Computed values

1. D022 ZrAl3 (space group I4/mmm): GGA-PBEsol Debye characteristic temperature from elastic data 582.6 K
2. In1 Pt2 U1 (space group Fm-3m): GGA-PBEsol (remark: not the ground state) Debye characteristic temperature from elastic data 155.4 K
3. Zr5Bi (space group Cmmm): GGA-PBEsol Debye characteristic temperature from elastic data 208.3 K
4. NaGaAsH (space group P63mc): r²SCAN Debye characteristic temperature from elastic data 335.5 K